Simulation summary

We ran r2SCAN+rVV10 on BiRbP2S6 (space group P2_1) and found that its net magnetic moment μ is 0.00 μB per atom. We ran PBE on CoNiSi (space group P-62m) and found that its net magnetic moment μ is 0.00 μB per atom. We ran r2SCAN+rVV10 on LuCs3O3 (space group C2/m) and found that its net magnetic moment μ is 0.00 μB per atom. When K2Mg(CO3)2 (space group R-3m) is calculated with HSE06, the net magnetic moment μ is 0.00 μB per atom. We ran r²SCAN on lithium orthoantimonate (Li3SbO4) (space group P-1) and found that its net magnetic moment μ is 0.00 μB per atom. When Cd2SrAs2 (space group I4/mmm) is calculated with r²SCAN, the net magnetic moment μ is 0.00 μB per atom. When CsAlSeI2 (space group Immm) is calculated with r2SCAN+rVV10, the net magnetic moment μ is 0.00 μB per atom. When Cr2ScK4F12 (space group Cm) is calculated with r2SCAN+U, the net magnetic moment μ is 0.00 μB per atom. We ran r²SCAN on trinickel diselenide (Ni3Se2) (space group Ia-3d) and found that its net magnetic moment μ is 0.00 μB per atom. We ran r²SCAN on Cu7Na3S7 (space group R3m) and found that its net magnetic moment μ is 0.00 μB per atom. We ran r²SCAN on Ga5Os3Y4 (space group Amm2) and found that its net magnetic moment μ is 0.00 μB per atom. When AlPtRhUSi (space group P4/nmm) is calculated with r²SCAN, the net magnetic moment μ is 0.00 μB per atom. When antimony selenoiodide (SbSeI) (space group P3m1) is calculated with r2SCAN+rVV10, the net magnetic moment μ is 0.00 μB per atom. When MgPuO2(OH)4·2H2O (space group C2/m) is calculated with r2SCAN+rVV10 (remark: the magnetic order is undecided), the net magnetic moment μ is 0.11 μB per atom. When Zr2In (space group Cmmm) is calculated with r²SCAN, the net magnetic moment μ is 0.25 μB per atom. We ran r²SCAN on ReWB8 (space group P-6m2) and found that its net magnetic moment μ is 0.00 μB per atom.